Crystal; Symmetry; Theory; Remark; Formation energy [eV per atom]
CaHgZn2Te4; I-4, tetragonal; rev-vdW-DF2; -; -0.53
KTlLi4Nb2S8; Pm, monoclinic; PET-MAD-S 1.6 (machine-learned potential); -; -1.26
ScIn2AlN4; Pmm2, orthorhombic; RPA@r2SCAN; -; -0.71
CuPO2; I-42d; RPA@r2SCAN; -; -0.34
Sr2KTl3O4; Cm; MACE-MPA-0+D3(BJ) (machine-learned potential); -; -1.76
In4Al2NSbAs4; Pm, monoclinic; PBEsol+D3(BJ); doubtful: it includes the strain energy of another functional's geometry; -0.05
MgHf2Ti; P4/mmm; LDA; -; 0.04
ordered Hf0.25Zr0.75Ag2; Immm, orthorhombic; rVV10; doubtful: it includes the strain energy of another functional's geometry; -0.03